Calculated properties

When YNb3O6 [P-62m] is calculated with HSE06 hybrid DFT, the calculated least direct gap is 2.24 eV.

We ran r2SCAN+rVV10 on ScHf3C3 [P2/m] and found that its magnetic moment is 0.00 μB/atom.

When ScPd2Cd [Fm-3m] is calculated with r2SCAN meta-GGA, the shear modulus is 25 GPa and the Young's modulus is 71 GPa.

When a ZrAs3(001) slab [Pnma] is calculated with r2SCAN+D4, the surface energy is 0.20 J/m2.

We ran r2SCAN meta-GGA on a NaBa4Cu3S4F4(210) slab [P-42m] and found that its surface energy is 0.61 J/m2.

We ran r2SCAN meta-GGA on the (106) surface of Ni3Ga2Al [P1] (no spin) and found that its surface energy is 1.76 J/m2.

When a KBiTeO6(2-1-12) slab [P312] is calculated with r2SCAN meta-GGA, the surface energy is 0.79 J/m2.

When MgSc7In23TcS48 [R3] is calculated with HSE06 hybrid DFT, the calculated band gap is 2.03 eV.